At the LDA level, Cd₆S₂Se₃Te (space group Cm) (+1.6% biaxial strain in the (001) plane) shows a calculated band gap of 0.2 eV.
At the PBEsol level, LiYTi₂O₆ (space group R3) (+1% uniaxial strain along [11-20], other dimensions held) shows a calculated band gap of 3.1 eV.
According to PBEsol, Cr₄FeAl₂O (space group P3̄m1) has a density ρ of 6.256 g/cm³, an average distance from each atom to its closest neighbor of 2.323 Å, a length of lattice vector a of 2.610 Å, a lattice parameter c of 15.01 Å and an average first-shell bond length around the Cr site of 2.456 Å.
At the r²SCAN level, Sc₂Ru₆B (space group Fm3̄m) shows an average distance from each atom to its closest neighbor of 2.269 Å, a length of lattice vector a of 7.997 Å and an average first-shell bond length around the Ru site of 2.108 Å.
At the HSE06 level, TiAl₇ (space group Fm3̄m) (remark: doubtful) shows a θD from the mean sound velocity of 428.8 K.
According to PBEsol, CsPbCO₃H (space group P6̄m2) (at 3 GPa) has a volume of 16 Å³/atom.
At the r²SCAN level, ordered LuW₀.₅Mo₀.₅ (space group P4mm) shows a volume of 22 Å³/atom.
According to PBEsol, TiSnS₂Te₂ (space group P3̄m1) (remark: doubtful) has an electronic DOS in a window of about ±0.2 eV centered on the Fermi energy of 0.677 states/eV per atom.